At the r2SCAN level, hydrogen in an interstitial position in sphalerite ZnTe (charge -1) shows a H–Zn interatomic distance (2 closest Zn neighbours) of 1.71 Å, an interatomic distance r(H–Zn) to the 3rd through 4th closest Zn atoms of 2.80 Å, a H–Te interatomic distance (4 closest Te neighbours) of 3.14 Å, a distance between H and its 5th closest Te neighbour of 3.15 Å and a distance between H and its 6th closest Te neighbour of 3.16 Å.